Computed values

With GGA-PBEsol, we obtain for PbSiGe2 (Amm2) (+1.6% uniaxial strain along [100]) a N(E) within ~0.2 eV of E_F of 0.084 states/eV per atom, an elastic strain energy of 1.545 meV atom⁻¹ and a uniaxial tensile stress (negative in compression) of 1.263 GPa.

With r2SCAN+SOC, we obtain for Sc3AuIn2 (P4/mmm, No. 123) a N(E) within ~0.2 eV of E_F of 0.827 states/eV per atom.

Calculations on PdO2F5 (P1, No. 1) with LDA yield a N(E) within ~0.2 eV of E_F of 0.601 states/eV per atom.

With r²SCAN, we obtain for CsMoSeO6 (P312) (on the lattice of CsMoTeO6) a N(E) within ~0.2 eV of E_F of 0.168 states/eV per atom.

With MS-B86bl, we obtain for TaCoNi2Al4 (P4/mmm, No. 123) a N(E) within ~0.2 eV of E_F of 0.386 states/eV per atom, a spin polarization near the Fermi level of -5.53 % and a highest spin magnetic moment among all atomic sites of 1.152 Bohr magnetons.

With AM05, we obtain for Ti2FeIr2CuGa2 (P-4m2, No. 115) ((001) biaxial strain, ε = -1%) a N(E) within ~0.2 eV of E_F of 0.543 states/eV per atom, a spin polarization near the Fermi level of 21.54 % and a highest spin magnetic moment among all atomic sites of 0.454 Bohr magnetons.

Calculations on Zr5NiZn4 (P4/mmm) (+1.6% biaxial strain in the (001) plane, other dimensions held) with GGA-PBEsol (remark: doubtful: the average over energy may be far from the value at the Fermi level itself, and can even change the other way) yield a N(E) within ~0.2 eV of E_F of 0.773 states/eV per atom.

With MS1, we obtain for In3AuAl3Ge2 (P-62m) (remark: doubtful) a N(E) within ~0.2 eV of E_F of 0.350 states/eV per atom.

With vdW-DF2, we obtain for VWS3Se (R3m, No. 160) (at the lattice parameters of NbWS3Se) a N(E) within ~0.2 eV of E_F of 0.261 states/eV per atom, a spin polarization near the Fermi level of -73.13 % and a highest spin magnetic moment among all atomic sites of 0.935 Bohr magnetons.

Calculations on PuGe2 (P6/mmm, No. 191) with PBEsol+SOC (remark: not the ground state) yield a N(E) within ~0.2 eV of E_F of 1.941 states/eV per atom, a highest spin magnetic moment among all atomic sites of 4.674 Bohr magnetons and a largest orbital moment magnitude on any atom of 2.486 Bohr magnetons.

With r²SCAN, we obtain for Cs2RuCl5Br (I4mm) (+0.75% uniaxial strain along [100]) a N(E) within ~0.2 eV of E_F of 0.552 states/eV per atom, a spin polarization near the Fermi level of -100 %, a highest spin magnetic moment among all atomic sites of 1.507 Bohr magnetons, an elastic strain energy of 0.029 meV atom⁻¹ and a uniaxial tensile stress (negative in compression) of 0.138 GPa.

Calculations on V4CrRu3 (P4/mmm, No. 123) (at the lattice parameters of V4CrFe3) with rMS-RPBEl yield a N(E) within ~0.2 eV of E_F of 0.869 states/eV per atom.

Calculations on UPt2Ge2 (P4/nmm, No. 129) with GGA-PBEsol yield a N(E) within ~0.2 eV of E_F of 1.889 states/eV per atom, a spin polarization near the Fermi level of 72.65 % and a highest spin magnetic moment among all atomic sites of 2.079 Bohr magnetons.

With MS-PBEl, we obtain for Y3ScGeBiTe2 (Pm, No. 6) a N(E) within ~0.2 eV of E_F of 0.297 states/eV per atom.

Calculations on Hf2W7 (P-3m1, No. 164) ((0001) biaxial strain, ε = -1%) with r²SCAN yield a N(E) within ~0.2 eV of E_F of 0.700 states/eV per atom, an elastic strain energy of 3.469 meV atom⁻¹ and an average in-plane stress (tensile positive) of -3.325 GPa.

With GGA-PBEsol, we obtain for Ta3MgN (Cmcm, No. 63) a N(E) within ~0.2 eV of E_F of 0.367 states/eV per atom, a G_Hill of 100.3 GPa, an E_VRH of 254.8 GPa, a Poisson's ratio ν_H in the Hill approximation of 0.270, a longitudinal sound speed in the polycrystalline material of 5.023 km s⁻¹ and a transverse sound velocity v_t of the polycrystalline aggregate of 2.820 km s⁻¹.

With HISS, we obtain for Hf4B2GeZn (P-6m2, No. 187) (at the lattice parameters of Hf4C2GeZn) a N(E) within ~0.2 eV of E_F of 0.346 states/eV per atom.

With GGA-PBEsol, we obtain for V2Nb2C3 (C2/m, No. 12) a N(E) within ~0.2 eV of E_F of 0.461 states/eV per atom.

With r2SCAN+SOC, we obtain for Rh2Au (P-3m1, No. 164) a N(E) within ~0.2 eV of E_F of 1.272 states/eV per atom.

Calculations on Co2PtNi2Al5 (P4mm, No. 99) with LDA yield a N(E) within ~0.2 eV of E_F of 0.515 states/eV per atom.

Calculations on VNbO4 (Cmmm) with GGA-PBEsol yield a N(E) within ~0.2 eV of E_F of 0.571 states/eV per atom, a spin polarization near the Fermi level of 82.63 %, a highest spin magnetic moment among all atomic sites of 1.486 Bohr magnetons and a total energy with respect to the P-421m structure of 33.26 meV atom⁻¹.

With HSE, we obtain for Hf4N3 (C2/m, No. 12) a N(E) within ~0.2 eV of E_F of 0.295 states/eV per atom.

Calculations on YO2 (P4_2/mnm, No. 136) with GGA-PBEsol yield a N(E) within ~0.2 eV of E_F of 1.724 states/eV per atom and a total energy with respect to the C2/m structure of 528.6 meV atom⁻¹.

Calculations on Mo2As3 (C2/m, No. 12) (+1.6% (001) biaxial strain, out-of-plane dimension fixed) with r²SCAN yield a N(E) within ~0.2 eV of E_F of 0.393 states/eV per atom, an elastic strain energy of 7.593 meV atom⁻¹ and an average in-plane stress (tensile positive) of 4.137 GPa.

Calculations on Co2S3 (R-3c, No. 167) (at the lattice parameters of Mn2S3) with GGA-PBEsol yield a N(E) within ~0.2 eV of E_F of 0.251 states/eV per atom.

With r²SCAN, we obtain for Hf2TiGe (Cmcm) a N(E) within ~0.2 eV of E_F of 0.755 states/eV per atom.

With LDA, we obtain for TaCo (Pm-3m) (remark: not the ground state) a N(E) within ~0.2 eV of E_F of 1.446 states/eV per atom, a mean Fermi speed of 3.725 10⁵ m/s and a highest spin magnetic moment among all atomic sites of 0.000 Bohr magnetons.

Calculations on YbPd2Pt (P4/mmm, No. 123) with r²SCAN (remark: doubtful: the average over energy may be far from the value at the Fermi level itself, and can even change the other way) yield a N(E) within ~0.2 eV of E_F of 4.480 states/eV per atom.

With r²SCAN, we obtain for Ti4TaC5 (I4/m, No. 87) (under an applied pressure of 10 GPa) a N(E) within ~0.2 eV of E_F of 0.194 states/eV per atom.

With r²SCAN, we obtain for Ca4Ni4Pb (C2/m, No. 12) a N(E) within ~0.2 eV of E_F of 0.605 states/eV per atom.

Calculations on PdPtCu2O4 (P2/m, No. 10) with r²SCAN yield a N(E) within ~0.2 eV of E_F of 0.737 states/eV per atom.

Calculations on NiSbSe4 (C2/m, No. 12) with r2SCAN+rVV10 yield a N(E) within ~0.2 eV of E_F of 0.615 states/eV per atom.